* polar orthorhombic (Pca21) Hf0.5Zr0.5O2 with In on 12.5% of the cation sites and Nb on 12.5% of the cation sites, stress-free, one quasi-random Hf12Zr12In4Nb4O64 cell: DFT-LDA mean static dielectric constant at fixed strain 24.3, static dielectric constant for E ∥ a (long axis), clamped cell 21.6, static dielectric tensor component ε22 at constant strain 26.5, ε33^S (static, polar axis c) 24.8
* planar-constrained hexagonal h-ZnO with 41.7% of the cations replaced by Cd, zero pressure, one Zn₂₈Cd₂₀O₄₈ SQS: HSE06 on r2SCAN+rVV10 geometries (remark: not checked against measurements) VBO vs. wurtzite phase, anion-site alignment -0.01 eV, CBM offset from the wurtzite phase with alignment at the anions 0.03 eV
* an isolated pair of neutral Cl and Y atoms, lowest electronic state found, the interaction energy over the bare nuclei's repulsion: scalar-relativistic r2SCAN (remark: not checked against measurements) interatomic screening function at 0.5 Å separation 0.0654, interatomic screening function at 0.6 Å separation 0.0450, interatomic screening function at 0.7 Å separation 0.0328, interatomic screening function at 0.8 Å separation 0.0245, interatomic screening function at 0.9 Å separation 0.0182, interatomic screening function at 1 Å separation 0.0132
* the gas-phase dissociation Ta(O)Me2⁻ → Ta(O)Me⁻ + CH3: ωB97M-V//ωB97X-D3(BJ) (remark: not checked against measurements) dissociation energy at 0 K 3.19 eV
* a single Mo adatom on Cu(111) under 1.5% of biaxial tension: transition-state theory on RPBE with r2SCAN+rVV10's prefactor (remark: not checked against measurements; only a scale, as the barrier is under 3 kT) single-path hopping rate in the most favorable direction at 25 °C 5.7e+11 s⁻¹, single-path hopping rate in the most favorable direction at 100 °C 6.6e+11 s⁻¹, single-path hopping rate in the most favorable direction at 250 °C 7.9e+11 s⁻¹, single-path hopping rate in the most favorable direction at 400 °C 8.8e+11 s⁻¹
* monoclinic HfO2 in P21/c, Mn on Hf's site, charge +2, spin 5/2, about C1 symmetry: r2SCAN on HSE06 geometries total hafnium spin population -0.04 electrons, total manganese spin population 2.82 electrons, total oxygen spin population 2.22 electrons
* the reaction Ir(Me-amd)* + H* → Ir* + HMe-amd* on Ir(111), HMe-amd: N,N'-dimethylacetamidine, Me-amd: N,N'-dimethylacetamidinate: optB88-vdW//rev-vdW-DF2 (remark: this method puts whole depositions too far uphill) ΔE of reaction with adsorbates at infinite separation 0.48 eV
* zirconium diboride in P6/mmm, AlB₂-type crystal, [1̄1̄23] shear loading on (112̄2), cell otherwise free to relax: r²SCAN shear-induced dilatation at 42% shear strain 10.2 %
* nickel monoboride in Cmcm: HSE (remark: not checked against measurements) G/A (ballistic) across (111) 0.684 ×10¹⁵ S/m², average Sharvin conductance per unit area over all plane orientations 0.694 ×10¹⁵ S/m²
* polar orthorhombic (Pca21) HfO₂ with Ce on 6.25% of the cation sites, fully relaxed at zero stress, one Hf₃₀Ce₂O₆₄ special quasirandom structure, uniform switching path that exchanges the polar and spacer layers: r²SCAN (remark: not checked against measurements) energy offset of the reversed-polarization state from the starting state, without dopant migration 0.0 meV per formula unit, spontaneous polarization Ps (half the switched charge along c) 49.6 μC/cm²
* antipolar orthorhombic (Pbca) ZrO2 with In on 12.5% of the cation sites and Ta on 12.5% of the cation sites, stress-free, one quasi-random Zr24In4Ta4O64 cell: r2SCAN+rVV10 cell volume divided by the number of cation sites 33.37 Å^3
* α-alumina in R3̄c, La replacing Al adjacent to H at an interstitial site (La(Al)–Hᵢ), charge -1, C1 symmetry, local vibrational mode: the 3rd highest of 3: RPBE at r2SCAN's lattice harmonic wavenumber for a supercell of 80 lattice sites with single-k-point sampling 1185 cm-1
* a-InGaZnO₄ with OH coverage of 6.9 nm⁻², surface O atom (bonded to H and Ga, and to Hf of the adsorbate; 0.7 Å below the adsorbate-free surface's top heavy atom) beside intact adsorbed HfCl4, surface concentration Γ = 0.86 nm⁻²: r2SCAN+rVV10 (remark: one small patch, and a learned potential made the glass; the surface is metastable, as it has a lower form; a bond of the surface opens) oxygen–hydrogen bond length 0.97 Å, oxygen–gallium bond length 1.85 Å, interatomic distance of the O-Hf bond (substrate to adsorbate) 2.20 Å
* SiCl4 adsorbed on bare Ag(111), coverage 0.87 per nm², intact: r2SCAN+rVV10 (remark: this method missed its lab check; at best metastable, as a reacted form is lower in r2SCAN+rVV10) energy of adsorption, negative when adsorption is favorable -0.51 eV
* a-InGaZnO (In:Ga:Zn = 2:1:1), O atom (neighbours Ga at 1.88 Å (which has 5 O), In at 2.07 Å (6 O), In at 2.20 Å (6 O)), defect-free quenched configuration #1, spectral broadening 1 eV, measured ZnO peak used as the energy calibration standard: r2SCAN with a full core hole (remark: such values missed their lab check; a learned potential made the glass) X-ray absorption onset E_onset at the O K edge (0.25 Mb criterion) 531.41 eV, center of mass of the O K-edge XAS spectrum between 528 and 548 eV 538.51 eV, oxygen K-edge absorption peak energy (1st of 4 peaks) 533.6 eV, O K-edge absorption peak energy (2nd of 4 peaks) 536.2 eV, photon energy at the 3rd of 4 O K-edge absorption maxima 541.2 eV, O K-edge XAS peak position (4th of 4 peaks) 542.9 eV
* otherwise hydrogen-covered silicon (001)-(2×1) surface with a germanium top layer, reaction SiHCl* → Si* + HCl(g) (elimination from an adsorbed fragment; the group's Cl leaves with one of its own H atoms) bridging neighbouring atoms of two dimers in one row (Ge and Ge), periodic surface cell, 2.36 nm²: RPBE//r2SCAN+rVV10 (remark: not checked against measurements) reaction energy including product desorption 1.55 eV, energy of reaction to the adsorbed products (desorption not included) 1.56 eV, ΔE_des of the gaseous product -0.01 eV
* bixbyite indium oxide in Ia3̄, indium–oxygen divacancy (v(In)–v(O)), charge 0, spin 1/2, on the In site with 6 O at a mean 2.19 Å, about C1 symmetry, nucleus: O with 4 In at 2.18 to 2.24 Å, 2.66 Å from the atom with the most spin: r2SCAN on HSE06 geometries (remark: this charge is never the stable one) ¹⁷O CQ -0.92 MHz, Voronoi spin population of the atom 0.083 electrons
* loss of one N atom from adsorbed HCN to the Ni/Si-terminated NiSi(111) surface, leaving CH* and N*: RPBE//rev-vdW-DF2 Ea from the adsorbed reactant 1.42 eV, Ea,app (from the gas-phase reactant) 0.09 eV
* In3AlAs4 in P-43m, Ti on Al's site, an ordered alloy: r2SCAN+rVV10 with HSE06 band edges (remark: this method missed its lab check on levels) zero-phonon energy for hole capture at a centre of charge 0 0.80 eV, dFC (hole capture, initial charge state 0) 0.12 eV, PL band width W(300 K) for hole capture by the 0 state 0.18 eV
* wurtzite aluminum nitride, C replacing N (C(N)), direction-averaged, defect charge -1, carrier-phonon scattering not included: PBEsol (partly with r2SCAN force constants) + T-matrix and Boltzmann transport (remark: the same calculation in r2SCAN missed its lab check on dopants that give free carriers; the defect's scattering is probably a little low; the change in the bonds probably reaches beyond the atoms calculated) concentration of defects at which the phonon thermal conductivity at room temperature falls by 10% 6.8e+19 per cm³
* wurtzite-phase Al₀.₇₅Sc₀.₂₅N (0001) layer between two grounded Co (0001) contacts, 8 cation planes thick, ordered alloy with zigzag chains of the rarer cation, hcp Co strained to fit the film, abrupt single-domain model, at the interface that the polarization points away from: r2SCAN+rVV10 (remark: not checked against measurements; an electrode reconstructed) density of atomic contacts across the interface between film-side Sc and electrode-side Co 11.1 per nm², closest Sc(film)···Co(electrode) contact 2.70 Å, mean interfacial bond length between film Sc and electrode Co 2.97 Å
* diamond cubic silicon in Fd3̄m, C-vacancy complex (C(Si)–v(Si)), charge -1, spin 1/2, about Cs symmetry, nucleus: Si with 3 Si at 2.33 to 2.34 Å, with the most spin: DD-PBE0 on HSE06 geometries (remark: the isotropic part lacks core polarization) isotropic ²⁹Si hyperfine parameter A_iso -263 MHz, anisotropic ²⁹Si hyperfine constant b (A∥ = a + 2b) -52.4 MHz
* Al substituting for one Ru atom at a depth of 0.2 Å in Ru/Si-terminated RuSi(110) (CsCl structure): BEEF-vdW on rescaled rev-vdW-DF2 geometries (remark: the same calculation in rev-vdW-DF2 missed its lab check on pure metals) substitutional energy of Al at the Ru site (μ_Al and μ_Ru from the pure solids) 1.03 eV, ΔE_seg (this site minus the equivalent site at 4.2 Å depth) -1.32 eV
* the gas-phase reaction V(NtBu)I3 → V(NtBu)I2 + I: ωB97M-V//PBE0-D3(BJ) (remark: unsure, as CCSD(T) disagrees) reaction enthalpy for bond cleavage at 298 K 169.9 kJ mol⁻¹, reaction Gibbs free energy at 298 K and 1 bar 122 kJ mol⁻¹, reaction Gibbs free energy at 500 K and 1 bar 88 kJ mol⁻¹, reaction Gibbs free energy at 700 K and 1 bar 55 kJ mol⁻¹
* Ag₄SrSb₂ in R3̄m, r2SCAN-optimized geometry: r2SCAN + Boltzmann transport with a constant mean free path (remark: this method missed its lab check; the mean Hall coefficient's sign depends on the scattering that is assumed) ordinary Hall coefficient R0 at 295 K in a weak field parallel to a (negative for electron-like carriers) -39.3 ×10⁻¹⁰ m³/C, 295 K low-field ordinary Hall coefficient (B along c, electrons negative, holes positive) 33.9 ×10⁻¹⁰ m³/C, orientation-averaged normal Hall coefficient at 295 K (low field, negative for n-type conduction) -14.9 ×10⁻¹⁰ m³/C
* a-InGaZnO (In:Ga:Zn = 1:1:4), O atom (bonded to 1 In and 3 Zn; 3.14 Å from the defect) at an O vacancy holding one H (charge +1; as H on metal; the missing O was bonded to 1 In and 3 Zn; nearest metals Zn at 1.9 Å, Zn at 1.9 Å, Zn at 1.9 Å, In at 2.4 Å and Zn at 3.4 Å): HSE06 on r2SCAN geometries (remark: such values missed their lab check; a learned potential made the glass) ¹⁷O NMR quadrupolar coupling parameter C_Q 2.27 MHz
* As in place of one Si atom 2.6 Å below the Si/Ti-terminated Ti5Si3(0001) surface: rev-vdW-DF2 As z-coordinate relative to the top atoms of the clean slab (positive towards vacuum) -2.59 Å, As offset from the lattice site 0.04 Å, r(As–nearest Ti) 2.59 Å, r(As–nearest Si) 3.06 Å, Bader effective charge of As -1.59 e, maximum displacement of the host atoms 0.06 Å
* atomic hydrogen bound to Rh(211) in the presence of 2.2 preadsorbed Cp ligands per nm², cell cross-section 1.78 nm^2: r2SCAN+rVV10//rev-vdW-DF2 (remark: the same calculation in rev-vdW-DF2 missed its lab check on clean surfaces; the slab's lower magnetic state isn't used; the clean surface's cell may differ in width) weakening of adsorption relative to the clean surface (positive if weaker) 0.08 eV
* holes self-trapped as a peroxide in the +2 charge state in amorphous gallium zinc oxide (Ga:Zn atomic ratio 2:1), in a few-Å radius around an O site at the VB edge, original nearest neighbors Ga 1.82 Å, Zn 1.90 Å, Zn 1.94 Å: HSE (remark: a learned potential made the glass; not checked against measurements, and a related check on crystals missed; one site in one model) E_CBM - E(+2/0) 2.27 eV, E(+2/0) - E_VBM 1.00 eV
* a-InGaZnO (In:Ga:Zn = 5:1:6), O atom (neighbours Zn at 2.06 Å (which has 4 O), In at 2.09 Å (4 O), In at 2.12 Å (5 O); 2.04 Å from the defect) at an O vacancy (charge +2; the missing O was bonded to 4 In; nearest metals In at 1.8 Å, In at 2.2 Å, In at 2.2 Å, In at 2.8 Å and In at 3.6 Å), spectral broadening 1 eV, measured ZnO peak used as the energy calibration standard: LAK with a full core hole on r2SCAN geometries (remark: not checked against measurements; a learned potential made the glass; includes a lasting rearrangement of the glass) O K-edge σ_abs at peak 1 of 3 0.93 Mb, O K-edge absorption cross section at the 2nd of 3 peaks 0.53 Mb, O K-edge NEXAFS cross section at the 3rd of 3 maxima 0.54 Mb
* a-InGaZnO (In:Ga:Zn = 1:2:1), O atom (bonded to 2 In, 1 Ga and 1 Zn at 1.92 to 2.29 Å), pristine structure from quench run 4: HSE06 on r2SCAN geometries (remark: such values missed their lab check; a learned potential made the glass) ¹⁷O NMR quadrupolar coupling parameter C_Q 2.79 MHz
* hydroxylated m-ZrO₂(1̄11) surface (4.5 bridging OH/nm²), reaction butanal → butanal* (bound by its C and its O), A = 1.33 nm², P = 10 Pa: transition-state theory on ωB97M-V//r2SCAN+rVV10 (remark: r2SCAN+rVV10 missed its lab check on sticking probabilities; includes a rearrangement of the surface; the product can fall back, so it assumes a further step that takes 1 s; with estimated vibrations) log10 of net reaction events per site per second at 150 °C, disregarding competing reactions -2.5, log10 of net reaction events per site per second at 250 °C, disregarding competing reactions -4.7, log10 of net reaction events per site per second at 350 °C, disregarding competing reactions -6.3, log10 of net reaction events per site per second at 450 °C, disregarding competing reactions -7.4